Simulation summary

We ran r2SCAN+rVV10 on TlLiTeSe3 (#63) and found that its ωp is 2.28 eV, its rms band velocity at the Fermi level is 6.04 ×10⁵ m/s, its ρ·λ is 69.7 ×10⁻¹⁶ Ω m², its min. plasma freq. is 0.97 eV, its maximum plasma frequency is 3.55 eV and its electrical resistivity times electron mean free path (ρ·λ) for transport along the best axis is 36.9 ×10⁻¹⁶ Ω m².

When AlNiScN (#129) is calculated with DFT-r2SCAN, the ωp is 4.21 eV, the rms band velocity at the Fermi level is 4.94 ×10⁵ m/s, the ρ·λ is 14.3 ×10⁻¹⁶ Ω m², the min. plasma freq. is 3.48 eV, the maximum plasma frequency is 4.53 eV and the electrical resistivity times electron mean free path (ρ·λ) for transport along the best axis is 12.2 ×10⁻¹⁶ Ω m².

We ran DFT-r2SCAN on Sn6Au4Sr (#121) and found that its ωp is 2.81 eV, its rms band velocity at the Fermi level is 5.44 ×10⁵ m/s, its ρ·λ is 37.4 ×10⁻¹⁶ Ω m², its min. plasma freq. is 2.26 eV, its maximum plasma frequency is 3.05 eV and its electrical resistivity times electron mean free path (ρ·λ) for transport along the best axis is 31.3 ×10⁻¹⁶ Ω m².

We ran DFT-r2SCAN on CuNiFeGe2 (#51) and found that its ωp is 2.44 eV, its rms band velocity at the Fermi level is 2.77 ×10⁵ m/s, its ρ·λ is 24.8 ×10⁻¹⁶ Ω m², its min. plasma freq. is 2.10 eV, its maximum plasma frequency is 2.99 eV and its electrical resistivity times electron mean free path (ρ·λ) for transport along the best axis is 16.2 ×10⁻¹⁶ Ω m².

When SrFe2C2 (I4/mmm) is calculated with DFT-r2SCAN, the ωp is 1.43 eV, the rms band velocity at the Fermi level is 2.21 ×10⁵ m/s, the ρ·λ is 56.8 ×10⁻¹⁶ Ω m², the min. plasma freq. is 0.92 eV, the maximum plasma frequency is 1.62 eV and the electrical resistivity times electron mean free path (ρ·λ) for transport along the best axis is 45.3 ×10⁻¹⁶ Ω m².

We ran DFT-r2SCAN on Sr3PdAg3 (C2/m) and found that its ωp is 3.48 eV, its rms band velocity at the Fermi level is 5.57 ×10⁵ m/s, its ρ·λ is 24.5 ×10⁻¹⁶ Ω m², its min. plasma freq. is 3.02 eV, its maximum plasma frequency is 4.12 eV and its electrical resistivity times electron mean free path (ρ·λ) for transport along the best axis is 19.0 ×10⁻¹⁶ Ω m².

When Au4NiMg5 (#123) is calculated with DFT-r2SCAN, the ωp is 7.19 eV, the rms band velocity at the Fermi level is 10.3 ×10⁵ m/s, the ρ·λ is 10.2 ×10⁻¹⁶ Ω m², the min. plasma freq. is 6.30 eV, the maximum plasma frequency is 7.59 eV and the electrical resistivity times electron mean free path (ρ·λ) for transport along the best axis is 9.38 ×10⁻¹⁶ Ω m².

We ran DFT-r2SCAN on Zn4Sc3Y (#123) and found that its ωp is 3.84 eV, its rms band velocity at the Fermi level is 3.71 ×10⁵ m/s, its ρ·λ is 13.3 ×10⁻¹⁶ Ω m², its min. plasma freq. is 3.40 eV, its maximum plasma frequency is 4.04 eV and its electrical resistivity times electron mean free path (ρ·λ) for transport along the best axis is 12.4 ×10⁻¹⁶ Ω m².

We ran DFT-r2SCAN on Cu2Zr4C (#227) and found that its ωp is 2.32 eV, its rms band velocity at the Fermi level is 2.34 ×10⁵ m/s and its ρ·λ is 22.3 ×10⁻¹⁶ Ω m².

When Al3Ga4Ba (#123) is calculated with DFT-r2SCAN, the ωp is 5.71 eV, the rms band velocity at the Fermi level is 10.7 ×10⁵ m/s, the ρ·λ is 17.5 ×10⁻¹⁶ Ω m², the min. plasma freq. is 2.52 eV, the maximum plasma frequency is 6.76 eV and the electrical resistivity times electron mean free path (ρ·λ) for transport along the best axis is 12.9 ×10⁻¹⁶ Ω m².

When scandium monocarbide (#62) is calculated with DFT-r2SCAN, the ωp is 1.86 eV, the rms band velocity at the Fermi level is 2.49 ×10⁵ m/s, the ρ·λ is 38.6 ×10⁻¹⁶ Ω m², the min. plasma freq. is 1.43 eV, the maximum plasma frequency is 2.29 eV and the electrical resistivity times electron mean free path (ρ·λ) for transport along the best axis is 26.2 ×10⁻¹⁶ Ω m².

When CsCl-type lead selenide is calculated with r2SCAN+rVV10, the ωp is 2.86 eV, the rms band velocity at the Fermi level is 5.02 ×10⁵ m/s and the ρ·λ is 33.4 ×10⁻¹⁶ Ω m².